Calculated properties

With r²SCAN molecular dynamics, we obtain for one impact of a neutral 25 eV Ar atom on a-SiO2 (free OH areal density 1.4 nm⁻²) (incident along the normal, aimed at a point 0.1 Å from the middle of the widest gap between the top atoms, on a line that passes 0.78 Å from O 3.4 Å below the top and 1.48 Å from Si 3.7 Å below the top, slab at 0 K) (remark: not checked against measurements; one trajectory, not a mean; a learned potential made the glass) a substrate broken-bond count (final state) of 0.00.
With r²SCAN molecular dynamics, we obtain for one impact of a neutral 25 eV He atom on bare W(100) (incident along the normal, on a line that passes 1.87 Å from W at the top and 1.94 Å from W at the top, slab at 0 K) (remark: not checked against measurements; one trajectory, not a mean) a substrate broken-bond count (final state) of 0.00.
Calculations on one impact of a neutral 25 eV O atom on clean Cu(111) surface (0° off normal, aimed 0.1 Å from the uppermost Cu, initial line of flight 0.10 Å from top Cu and 1.36 Å from Cu at depth 2.1 Å, T_sub = 0 K) with r²SCAN molecular dynamics (remark: not checked against measurements; one trajectory, not a mean) yield a substrate broken-bond count (final state) of 0.00.
Calculations on one impact of a neutral 6.8 eV Xe atom on clean Pt(111) surface (approach at 30° from perpendicular, extrapolated incoming path passing two first-layer Pt atoms at 2.00 and 1.15 Å, target temperature 0 K) with r²SCAN molecular dynamics (remark: not checked against measurements; one trajectory, not a mean) yield a substrate broken-bond count (final state) of 0.00.